Simulation summary

With r²SCAN+rVV10, we obtain for Ru(EtCp)2 adsorbed on bare Rh(111) (coverage 1.01 per nm², intact) (remark: partly dissociated, with a bond stretched by over 18%) a maximum adsorption-induced Ru–C bond length change of 2.662 Å, a largest C-C bond length change upon adsorption of 0.059 Å and a maximum adsorption-induced C–H bond length change of 0.057 Å.